{"compound": "pseudomorphic Rh film on Ni(110)", "method": "PBEsol", "remark": "the same calculation in r2SCAN+rVV10 missed its lab check on wetting", "energy per atom to add ML 2, referenced to strain-free bulk metal [eV]": 0.36, "energy per atom to add ML 3, referenced to strain-free bulk metal [eV]": 0.35, "ΔE_bury per atom (first ML beneath one substrate layer) [eV]": -0.06}
{"compound": "ruthenium film strained to the in-plane lattice constant of bare cubic TaN(100)", "method": "r2SCAN+rVV10", "remark": "this method missed its lab check on wetting; depends on the slab's thickness, as the crystal is unstable; includes a change of the substrate itself; a form with a torn or sheared substrate is lower; a soft, vacancy-free slab, unlike the real crystal; the slab's layers can slide, which moves energies by 0.2 eV", "energy per atom to add ML 2, referenced to strain-free bulk metal [eV]": 0.75}
{"compound": "pseudomorphic Nb on clean TaC(100)", "method": "RPBE", "remark": "the same calculation in r2SCAN+rVV10 missed its lab check on wetting; a stack has a lower form in a 2×2 cell", "energy per atom to add ML 2, referenced to strain-free bulk metal [eV]": 0.17, "energy per atom to add ML 3, referenced to strain-free bulk metal [eV]": -0.12}
{"compound": "pseudomorphic Os film on V(110)", "method": "r2SCAN+rVV10", "remark": "this method missed its lab check on wetting; the slab's magnetism may be an artefact", "energy per atom to add ML 2, referenced to strain-free bulk metal [eV]": 0.86, "energy per atom to add ML 3, referenced to strain-free bulk metal [eV]": 0.48, "ΔE_bury per atom (first ML beneath one substrate layer) [eV]": 0.00}
{"compound": "pseudomorphic Nb film on Pd(110)", "method": "RPBE", "remark": "the same calculation in r2SCAN+rVV10 missed its lab check on wetting; the slab's magnetism may be an artefact", "energy per atom to add ML 2, referenced to strain-free bulk metal [eV]": 0.12, "energy per atom to add ML 3, referenced to strain-free bulk metal [eV]": 0.09}